gas-phase reaction Al(SiH3)Cl2 → Al(SiH3)Cl + Cl; a collision-limit estimate on CCSD(T)//PBE0-D3(BJ) (remark: not checked against measurements); upper limit of log10 k∞ (k∞ in s⁻¹) at 200 °C -35.7; upper limit of log10 k∞ (k∞ in s⁻¹) at 300 °C -26.4; upper limit of log10 k∞ (k∞ in s⁻¹) at 400 °C -19.9
bare TiN(100), reaction Hf(OiPr)4 → Hf(OiPr)3* + OiPr* (Hf(OiPr)4 = tetraisopropoxohafnium), 1.78 nm² cell, gas at 10 Pa; transition-state theory on rev-vdW-DF2//r2SCAN+rVV10 (remark: this method missed its lab check on sticking probabilities; with estimated vibrations); lg(k/s⁻¹) for the reaction starting from the adsorbed state, 250 °C -5.0
amorphous SiOCN with 11 at.% H (Si₄₀O₄₀N₁₈C₁₀H₁₄ model), reaction Si-N + H2O → Si-OH + H-N of one molecule with one Si-N bond, lowest found in a search over such bonds; r2SCAN+rVV10 (remark: this method missed its lab check on reaction energies; the glass is a bond-switching model); energy change on reaction, starting from the free gas and the gas-free glass (negative when favoured) -1.59 eV
the aqueous cleavage of the Ge-O bond of Ge(OH)3-OSiH3 (a cluster model of SiGe's oxide) by HCl, 3 further explicit waters, etchant at 1 mol/L, its parts already together, associative path; ωB97M-V/SMD//B3LYP-D4 (remark: this method missed its lab check); Δ‡G at 25 °C (greatest increase from the reactants or any preceding local minimum) 30.3 kJ/mol; base-10 logarithm of the per-bond Eyring rate in s⁻¹ at 25 °C and a pre-associated etchant concentration of 1 mol L⁻¹ 7.5